DFT results

| Crystal | Case | Method | Remark | Result |
|---|---|---|---|---|
| the reaction CH3CH2I* → C2H5* + I* on Ru(0001) precovered with 2.9 CH2CHCH2 per nm² | 1.02 nm² cell | harmonic transition-state theory on RPBE//rev-vdW-DF2 | the program warned about an electronic state; the reactant is unbound in this method, so this means little | log10(kf/s⁻¹) at 200 °C 10.0; log10(kf/s⁻¹) at 300 °C 10.6; log10(kf/s⁻¹) at 400 °C 11.0 |
| reaction RuCp2* → Ru(Cp)* + (Cp)* on Al-terminated RuAl(100) precovered with 16.1 H per nm² | 1.61 nm² cell | harmonic transition-state theory on r²SCAN+rVV10//rev-vdW-DF2 | the same calculation in rev-vdW-DF2 missed its lab check on clean surfaces' barriers; the saddle is mainly another motion than the bond's breaking; may be too fast, as any rise to the separated fragments isn't counted | log10(kf/s⁻¹) at 200 °C -4.0; log10(kf/s⁻¹) at 300 °C -1.2; log10(kf/s⁻¹) at 400 °C 0.8 |
| surface reaction Rh(cyclo[C(CH2)CHCHCHCH])_ads → Rh_ads + cyclo[C(CH2)CHCHCHCH]_ads on Rh(111) | - | harmonic transition-state theory on optB88-vdW//rev-vdW-DF2 | the same calculation in rev-vdW-DF2 missed its lab check on barriers; an adsorbate's ring lies on the surface, and has nearly left its metal; the saddle has no imaginary mode on a rigid slab | log10(kf/s⁻¹) at 200 °C 8.9; log10(kf/s⁻¹) at 300 °C 9.6; log10(kf/s⁻¹) at 400 °C 10.1 |
| dissociation of adsorbed O2 into 2 O adatoms on Ir(111) at an acetylacetonate coverage of 3.1 nm⁻² | 1.61 nm² cell, acac: acetylacetonate | harmonic transition-state theory on optB88-vdW//rev-vdW-DF2 | the same calculation in rev-vdW-DF2 missed its lab check on clean surfaces' barriers; the layer rearranges into a lower form than its reference; an adsorbed state may be short-lived; the layer has a lower arrangement that the search missed; counts from the reactant's rearranged layer; the search may have missed a lower arrangement of the layer | log10(kf/s⁻¹) at 200 °C 12.8; log10(kf/s⁻¹) at 300 °C 12.8; log10(kf/s⁻¹) at 400 °C 12.9 |
| reaction Si2Cl6* → 2 SiCl3* on Si-terminated tetragonal MoSi2(112) precovered with 1.8 C6H6 per nm² | 1.65 nm² cell | harmonic transition-state theory on rev-vdW-DF2 | this method missed its lab check on clean surfaces' barriers; only an estimate, as no saddle converged; may be too fast, as any rise to the separated fragments isn't counted; further bonds break past the saddle | log10(kf/s⁻¹) at 200 °C 1.1; log10(kf/s⁻¹) at 300 °C 3.0; log10(kf/s⁻¹) at 400 °C 4.4; log10 of the probability of reaction per impinging gas molecule at 300 °C, provided the layer does not block it -7.9 |